Calculated properties

* ScVS2Se2 (P3m1): hybrid DFT (HSE06) largest atomic spin magnetic moment 1.110 μ_B